{"compound": "K4AuCl3", "space_group": "Pm-3m", "method": "DFT (PBEsol)", "energy of formation [eV/atom]": -1.48}